Calculated properties

When CuMg26O27 in I4/mmm is calculated with HSE06, the largest atomic moment is 0.76 μB and the magnetisation is 0.02 T.
When CuCa$_{15}$S$_{16}$ in I4/mmm is calculated with HSE06, the largest atomic moment is 0.55 μB, the magnetisation is 0.00 T and the lead of parallel spins over the best other order is -2 meV per magnetic atom.
When Mg26NiO27 in Fm-3m is calculated with r2SCAN (remark: the magnetic order is undecided), the largest atomic moment is 1.65 μB and the magnetisation is 0.05 T.
When Ni (Fm-3m) is measured, the ordered moment is 0.6 μB (fcc, for Ni, 0 K, neutron diffraction) and the saturation magnetisation is 0.609 T (300 K). When fcc nickel is calculated with r2SCAN+rVV10, the largest atomic moment is 0.81 μB, the magnetisation is 0.83 T, the size of the spin polarisation at Fermi level is 76 % and the lead of parallel spins over the best other order is 92 meV per magnetic atom.
We ran r2SCAN on CrMg$_{26}$O$_{27}$ in I4/mmm (remark: the magnetic order is undecided) and found that its largest atomic moment is 3.13 μB and its magnetisation is 0.09 T.
We ran r2SCAN on MnCa$_{15}$S$_{16}$ in Im$\bar{3}$m (remark: the magnetic order is undecided) and found that its largest atomic moment is 4.52 μB, its magnetisation is 0.08 T and its lead of parallel spins over the best other order is 0.0 meV per magnetic atom.